Simulation summary

| Crystal | Space group | System | Functional | Remark | Result |
|---|---|---|---|---|---|
| SrMgPt2Si2 | P-3m1 | neutral Si vacancy, 54-atom cell, from the pure elements | HSE06 | doubtful: it includes the strain energy of another functional's geometry | E$_{form}$ 1.34 eV |
| ZnCo$_{3}$(11$\bar{2}$0) surface | P$\bar{6}$m2, hexagonal | 7.5 Å thick | PBEsol | - | density of electronic states g(E) within roughly 0.2 eV on either side of the Fermi level 0.943 states/eV per atom; largest local spin magnetic moment μ$_{spin}$ 1.912 μB |
| iridium dioxide | Pa$\bar{3}$, cubic | selenium dopant on an iridium site, 6.25% Se doping | r2SCAN | - | density of electronic states g(E) within roughly 0.4 eV on either side of the Fermi level 0.568 states/eV per atom |
| Hf$_{3}$Y$_{5}$N$_{8}$ | R$\bar{3}$m, rhombohedral | neutral hafnium interstitial, 32-atom supercell, elemental reference states | WC | doubtful: it includes the strain energy of another functional's geometry | E$_{form}$ 10.91 eV |
| In$_{3}$NP$_{2}$ | Cm, monoclinic | neutral nitrogen vacancy (site 1 of 2), 36-atom supercell, elemental reference states | SCAN+rVV10 | doubtful: it includes the strain energy of another functional's geometry | E$_{form}$ 1.20 eV |
| nickel sulfarsenide(1 0 0) surface | Pca2$_{1}$, orthorhombic | 11.2 Å thick | r2SCAN+rVV10 | - | WF 5.15 eV |
| Pd$_{4}$BaGe$_{4}$(0 0 1) surface | I4/m, tetragonal | 4.8 Å thick | HSE06 | doubtful | computed E$_{g}$^dir 0.446 eV |
| Nb$_{5}$Ta$_{2}$Ti | I4/mmm, tetragonal | vanadium dopant on a titanium site, substituted fraction x = 1/4 | r2SCAN+SOC | doubtful: it includes the strain energy of another functional's geometry | ΔE$_{sub}$ 0.06 eV |
| Cu$_{5}$Rh(10$\bar{1}$0) surface | R32, rhombohedral | 5.1 Å thick | r2SCAN | - | surface energy 1.94 J/m^2 |
| BiGa$_{4}$Au$_{3}$Sr$_{2}$ | P$\bar{4}$m2, tetragonal | neutral gold vacancy (8-fold site), cell size N$_{atoms}$ = 30 | r2SCAN | - | density of electronic states g(E) within roughly 0.4 eV on either side of the Fermi level 0.340 states/eV per atom |
| HgCdTe$_{2}$ | I$\bar{4}$2d, tetragonal | gallium dopant on a cadmium site, substituted fraction x = 1/8 | r2SCAN-L | doubtful: it includes the strain energy of another functional's geometry | ΔE$_{sub}$ 0.64 eV |
| AlZn$_{2}$Te$_{4}$ | P$\bar{4}$2m, tetragonal | manganese dopant on a zinc site, substituted fraction x = 1/8 | optB86b-vdW | doubtful: it includes the strain energy of another functional's geometry | ΔE$_{sub}$ 0.61 eV |
| Ni$_{3}$Pd$_{3}$Fe$_{5}$Mn | Cm, monoclinic | neutral manganese-on-nickel antisite defect (site 2 of 3), 36-atom supercell, elemental reference states | r2SCAN | - | E$_{form}$ 0.56 eV |
| Fe$_{3}$Ce$_{4}$B$_{6}$ | R$\bar{3}$m, rhombohedral | neutral iron vacancy (6-fold site), 52-atom supercell, elemental reference states | SOGGA | doubtful: it includes the strain energy of another functional's geometry | E$_{form}$ 3.16 eV |
| CdMgSSe | Cm, monoclinic | beryllium dopant on a magnesium site (next to 1 S and 3 Se), substituted fraction x = 1/8 | HSE06 | - | ΔE$_{sub}$ 1.24 eV |
| AuAg$_{3}$Ca$_{2}$Si$_{2}$S$_{8}$ | P2, monoclinic | - | HSE06 | - | median photon energy of the optical transitions 6.542 eV |
| ramsdellite TiO2 | Pnma | Mn substituting for Ti, 1 in 16 | HSE06 | - | ΔE$_{sub}$ 4.80 eV |
| Al$_{3}$Ti$_{2}$ | P4/m, tetragonal | - | r2SCAN+rVV10 | - | density of electronic states g(E) within roughly 0.4 eV on either side of the Fermi level 0.559 states/eV per atom |
| WRb$_{2}$F$_{4}$Cl$_{2}$(0 1 0) surface | C2/m, monoclinic | 12.3 Å thick | r2SCAN | - | WF 2.73 eV |
| ScRbTe$_{2}$ | P6$_{3}$/mmc, hexagonal | - | MACE-MPA-0+D3(BJ) (machine-learned potential) | - | formation energy per atom -1.26 eV/atom |
| Rh$_{2}$Ta(0 1 0) surface | Cmcm, orthorhombic | 11.9 Å thick | vdW-DF2 | - | density of electronic states g(E) within roughly 0.2 eV on either side of the Fermi level 0.793 states/eV per atom |
| Cu$_{13}$Ni$_{2}$ | P$\bar{1}$, triclinic | - | PBEsol | - | volume per atom 11.2 Å³ per atom |
| RhPt2Cu2Ni3 | C2/m | - | HSE06 | - | computed E$_{gap}$ 0.00 eV |
| W$_{5}$V$_{3}$ | Im$\bar{3}$m, cubic | - | PBEsol | - | formation energy per atom -0.08 eV/atom |
| InPd$_{2}$Hf | P4/mmm, tetragonal | magnesium dopant on an indium site, 1 in every 8, with +1.6% equibiaxial strain parallel to (001) in the ordered crystal's frame | optPBE-vdW | - | density of electronic states g(E) within roughly 0.4 eV on either side of the Fermi level 0.557 states/eV per atom |
| Ti2AgAl3 | R-3m | neutral Ag vacancy, 24-atom cell | r2SCAN+SOC | - | density of electronic states g(E) within roughly 0.4 eV on either side of the Fermi level 0.503 states/eV per atom; largest magnitude of the atomic orbital moment μ$_{L}$ 0.009 μB |
| ZrMoGe | Pnma | - | HISS | - | computed E$_{gap}$ 0.00 eV |
| Al$_{2}$Ga$_{2}$Mg | I4/mmm, tetragonal | - | HSE06 | - | density of electronic states g(E) within roughly 0.2 eV on either side of the Fermi level 0.251 states/eV per atom |
| Pd$_{2}$Ta | Immm, orthorhombic | titanium dopant on a tantalum site, substituted fraction x = 1/9 | HISS | - | density of electronic states g(E) within roughly 0.4 eV on either side of the Fermi level 0.446 states/eV per atom |
| Bi$_{3}$Ga$_{3}$Zr$_{10}$ | P$\bar{6}$2m, hexagonal | tantalum dopant on a zirconium site (next to 3 Bi, 3 Ga and 2 Zr), 5% Ta doping | HSE06 | - | density of electronic states g(E) within roughly 0.4 eV on either side of the Fermi level 0.440 states/eV per atom |
| InAgAu$_{2}$Sb(11$\bar{2}$0) surface | P3m1, trigonal | 8.6 Å thick | r2SCAN | - | density of electronic states g(E) within roughly 0.2 eV on either side of the Fermi level 0.298 states/eV per atom |
| K2CdGeSe4 | I-42m | (100) surface, 7.9 Å film | HISS | - | ionization potential 6.71 eV |